Simulation summary

[DFT (r2SCAN)] Al3Au2Ba [P6/mmm, #191]: resistivity times mean free path, ρλ (along c) = 12.46 10⁻¹⁶ Ω m²
[DFT (r2SCAN)] AlTi2 [P63/mmc, #194]: resistivity times mean free path, ρλ (along c) = 9.819 10⁻¹⁶ Ω m²
[DFT (PBEsol)] Y2Mg [P4/mmm, #123]: resistivity times mean free path, ρλ (along c) = 19.16 10⁻¹⁶ Ω m²
[DFT (r2SCAN)] Ga2AgV [P4/mmm, #123]: resistivity times mean free path, ρλ (along c) = 17.50 10⁻¹⁶ Ω m²
[DFT (r2SCAN)] CuNiSr2As2 [P-6m2, #187] (remark: doubtful: two programs disagree under PBEsol): resistivity times mean free path, ρλ (along c) = 317.1 10⁻¹⁶ Ω m²
[DFT (r2SCAN)] Ba2N (dibarium nitride) [P4/nmm, #129], constrained to the Ba2O lattice: resistivity times mean free path, ρλ (along c) = 298.2 10⁻¹⁶ Ω m²
[DFT (r2SCAN)] Ti3Mo2Rh [P4/mmm]: resistivity times mean free path, ρλ (along c) = 14.51 10⁻¹⁶ Ω m²
[MS2] PtAg [P4/mmm, #123], superlattice with 1/1 periodicity: resistivity times mean free path, ρλ (along c) = 15.23 10⁻¹⁶ Ω m²
[N12] hcp zinc: resistivity times mean free path, ρλ (along c) = 7.120 10⁻¹⁶ Ω m²
[DFT (PBEsol)] Ga2RhSc3 [P4/mmm, #123]: resistivity times mean free path, ρλ (along c) = 21.42 10⁻¹⁶ Ω m²
[DFT (r2SCAN)] BaPdAlSi2 [I4mm]: resistivity times mean free path, ρλ (along c) = 17.67 10⁻¹⁶ Ω m²
[DFT (PBEsol)] AlPd2TiSr [I-4m2, #119], constrained to the SrScPd2Al lattice: resistivity times mean free path, ρλ (along c) = 31.64 10⁻¹⁶ Ω m²
[DFT (r2SCAN)] Rh3Zr2Si [R-3m, #166]: resistivity times mean free path, ρλ (along c) = 7.546 10⁻¹⁶ Ω m²
[DFT (r2SCAN)] SnInAg [P63mc, #186]: resistivity times mean free path, ρλ (along c) = 9.992 10⁻¹⁶ Ω m²
[DFT (PBEsol)] CuScHf [P4/nmm, #129]: resistivity times mean free path, ρλ (along c) = 19.90 10⁻¹⁶ Ω m², Poisson's ratio (Hill average) = 0.304, longitudinal speed of sound in a polycrystal = 4.246 km/s, transverse speed of sound in a polycrystal = 2.253 km/s, elastic Debye temperature = 283.1 K
[DFT (r2SCAN)] PdRhAs [P4/nmm, #129]: resistivity times mean free path, ρλ (along c) = 45.62 10⁻¹⁶ Ω m²
[DFT (r2SCAN)] GaZnSrGe2 [I-4m2, #119], constrained to the SrMgGaGe2 lattice: resistivity times mean free path, ρλ (along c) = 13.35 10⁻¹⁶ Ω m²
[DFT (r2SCAN)] AgRuTiY [P4mm, #99]: resistivity times mean free path, ρλ (along c) = 13.45 10⁻¹⁶ Ω m²
[DFT (PBEsol)] CuRh2MgB [P4/mmm, #123], constrained to the MgRh2PtB lattice (remark: doubtful: two programs disagree under PBEsol): resistivity times mean free path, ρλ (along c) = 56.60 10⁻¹⁶ Ω m²
[DFT (r2SCAN)] Cu2KAs2 [I4/mmm, #139]: resistivity times mean free path, ρλ (along c) = 18.83 10⁻¹⁶ Ω m²
[DFT (r2SCAN)] PtYGe3 [I4mm, #107]: resistivity times mean free path, ρλ (along c) = 42.95 10⁻¹⁶ Ω m²
[DFT (r2SCAN)] CuNiBa2As2 [P-6m2, #187] (remark: doubtful: two programs disagree under PBEsol): resistivity times mean free path, ρλ (along c) = 6077 10⁻¹⁶ Ω m²
[DFT (r2SCAN)] Pt4AuCu [P4/mmm]: resistivity times mean free path, ρλ (along c) = 8.429 10⁻¹⁶ Ω m²
[DFT (r2SCAN)] LiIr2Zr [P4/mmm, #123]: resistivity times mean free path, ρλ (along c) = 20.14 10⁻¹⁶ Ω m²
[DFT (PBEsol)] In3TeSeS [P3m1, #156]: resistivity times mean free path, ρλ (along c) = 13.41 10⁻¹⁶ Ω m², Poisson's ratio (Hill average) = 0.377, longitudinal speed of sound in a polycrystal = 3.348 km/s, transverse speed of sound in a polycrystal = 1.486 km/s, elastic Debye temperature = 170.5 K
[DFT (PBEsol)] RhIrBaP2 [I-4m2, #119] (remark: doubtful): resistivity times mean free path, ρλ (along c) = 15.11 10⁻¹⁶ Ω m²
[DFT (r2SCAN)] ZnNiSi [P42/mmc, #131]: resistivity times mean free path, ρλ (along c) = 8.789 10⁻¹⁶ Ω m²
[DFT (r2SCAN)] Ca2Pd [I4/mmm]: resistivity times mean free path, ρλ (along c) = 16.94 10⁻¹⁶ Ω m²
[DFT (PBEsol)] NiRhTa [P63/mmc, #194]: resistivity times mean free path, ρλ (along c) = 37.39 10⁻¹⁶ Ω m², Poisson's ratio (Hill average) = 0.347, longitudinal speed of sound in a polycrystal = 5.258 km/s, transverse speed of sound in a polycrystal = 2.543 km/s, elastic Debye temperature = 356.0 K
[DFT (r2SCAN)] GaPt2TiLa [I-4m2, #119]: resistivity times mean free path, ρλ (along c) = 55.24 10⁻¹⁶ Ω m²
[DFT (r2SCAN)] hexagonal magnesium diboride: resistivity times mean free path, ρλ (along c) = 11.02 10⁻¹⁶ Ω m²
[DFT (PBEsol)] SnAs (tin arsenide) [P63/mmc, #194]: resistivity times mean free path, ρλ (along c) = 12.38 10⁻¹⁶ Ω m²